Simulation summary

formula & space group & method & result & experiment \\
\hline
Y3BiO6 & R-3 & r2SCAN shifted to the HSE06 gap + SOC & refractive index at 589 nm (across c) 2.17; refractive index at 589 nm (along c) 2.16 & - \\
NH$_4$PO$_2$N$_2$H$_4$ & P2$_1$/c & r2SCAN+rVV10 shifted to the HSE06 gap & refractive index at 589 nm (at 6° from c) 1.55; refractive index at 589 nm (along b) 1.56; refractive index at 589 nm (nearly perpendicular to the bc plane) 1.58 & - \\
Ni$_5$GeO$_{10}$B$_2$ & Pmc2$_1$ & r2SCAN+U shifted to the HSE06 gap & refractive index at 589 nm (along a) 2.00; refractive index at 589 nm (along b) 2.08; refractive index at 589 nm (along c) 2.03 & - \\
CmPO$_4$ & P2$_1$/c & r2SCAN shifted to the HSE06 gap & refractive index at 589 nm (along b) 1.79; refractive index at 589 nm (perpendicular to the ab plane) 1.80; refractive index at 589 nm (along a) 1.83 & - \\
C15H16N2O2 & P-1 & r2SCAN+rVV10 shifted to the HSE06 gap & refractive index at 589 nm (at 48° from b) 1.66; refractive index at 589 nm (at 24° from c) 1.71; refractive index at 589 nm (at 22° from a) 1.93 & - \\
CdAgRbTe$_2$ & I$\bar{4}$m2 & r2SCAN+rVV10 shifted to the HSE06 gap & refractive index at 589 nm (across c) 2.88; refractive index at 589 nm (along c) 3.06 & - \\
ErPbCsCl$_6$ & P312 & r2SCAN+rVV10 shifted to the HSE06 gap & refractive index at 589 nm (across c) 1.76; refractive index at 589 nm (along c) 1.72 & - \\
Ca$_2$SrSe$_3$ & Immm & r2SCAN+rVV10 shifted to the HSE06 gap & refractive index at 589 nm (along a) 2.33; refractive index at 589 nm (along b) 2.32; refractive index at 589 nm (along c) 2.33 & - \\
C$_6$H$_5$O$_3$N & P2$_1$/m & r2SCAN+rVV10 shifted to the HSE06 gap & refractive index at 589 nm (along b) 1.49; refractive index at 589 nm (along c) 1.97; refractive index at 589 nm (perpendicular to the bc plane) 2.09 & - \\
SrGeO$_3$ (strontium germanate) & P$\bar{1}$ & r2SCAN shifted to the HSE06 gap & refractive index at 589 nm (along a) 1.73; refractive index at 589 nm (perpendicular to the ac plane) 1.73; refractive index at 589 nm (along c) 1.74 & - \\
AlNdBa$_2$O$_5$ & P2$_1$ & r2SCAN shifted to the HSE06 gap & refractive index at 589 nm (at 48° from a) 1.90; refractive index at 589 nm (along b) 1.91; refractive index at 589 nm (at 20° from c) 1.95 & - \\
C$_7$H$_7$N$_5$S & C2/c & r2SCAN+rVV10 shifted to the HSE06 gap & refractive index at 589 nm (at 30° from a) 1.60; refractive index at 589 nm (along b) 2.03; refractive index at 589 nm (at 24° from c) 2.25 & - \\
CrF$_3$ (chromium(III) fluoride) & P4/mbm & r2SCAN+U shifted to the HSE06 gap & refractive index at 589 nm (across c) 1.55; refractive index at 589 nm (along c) 1.54 & CrF3 (R-3c): refractive index 1.568 (at 589 nm, in the basal plane), refractive index 1.582 (at 589 nm, along c) \\
FeSnB$_2$O$_6$ & P$\bar{1}$ & r2SCAN+U shifted to the HSE06 gap & refractive index at 589 nm (perpendicular to the ab plane) 1.80; refractive index at 589 nm (at 28° from b) 1.89; refractive index at 589 nm (along a) 1.90 & - \\
SnTiNa$_2$Cl$_8$ & P2/m & r2SCAN+rVV10 shifted to the HSE06 gap & refractive index at 589 nm (along b) 0.33; refractive index at 589 nm (at 38° from a) 1.99; refractive index at 589 nm (at 39° from c) 2.12 & - \\
Pb$_3$BaO$_4$ & P$\bar{6}$2c & r2SCAN shifted to the HSE06 gap & refractive index at 589 nm (across c) 2.40; refractive index at 589 nm (along c) 2.42 & - \\